compound & space group & system & experiment & functional & remark & result \\
\hline
ordered In$_{0.5}$Ga$_{0.5}$Sb & #1 & point defect Zn$_\text{In}$ (site 1 of 3), 1 out of 6 & - & PET-OMAD-S (machine-learned potential) & - & substitution energy 0.27 eV \\
BiTe & P-3m1 & neutral Te vacancy (site 2 of 3), 36-atom cell, Bi-rich & - & PBE+D3 & doubtful: it includes the strain energy of another functional's geometry & E$_{f}$ 1.43 eV \\
CaAu$_{2}$Cd & #225 & (110) face, thickness t = 7.3 Å & - & DFT-PBEsol & - & work function φ 3.62 eV \\
CdSnPAs & #160 & (11-20) face, thickness t = 6.4 Å & - & DFT-PBEsol & - & surface energy σ 0.59 J/m2 \\
KAgSiO$_{3}$ & #15 & (001) face, thickness t = 7.5 Å & - & DFT (r2SCAN) & - & VBM depth below vacuum 5.40 eV \\
hexagonal MnSb & - & (10-10) face, thickness t = 3.5 Å & - & DFT-PBE & - & magnetic moment 1.77 μB/atom \\
NbMoAs$_{2}$ & #187 & - & - & DFT-PBEsol & - & unit-cell parameter a 3.167 angstrom; unit cell dimension c 7.520 angstrom; theoretical density 8.612 g/cm^3; mean NN distance 2.594 angstrom; shortest interatomic contact 2.565 angstrom \\
Ag & - & (111) face, thickness t = 7.2 Å & Ag (Fm-3m): mean surface energy = 1.1 J/m² (at the melting point) & SCC-DFTB (tight binding) & - & surface energy σ 1.10 J/m2 \\